We ran B3LYP-D4/C-PCM with no outer waters on the [Cu(C4H4NO2)(H2O)] species in an aqueous medium (linear, singlet, ligand bound by 1 amide N; ligand, in any protonation state: succinimidate) and found that its bond length from Cu to the ligand's amide N is 1.879 Å and its Cu–OH2 bond length is 1.928 Å.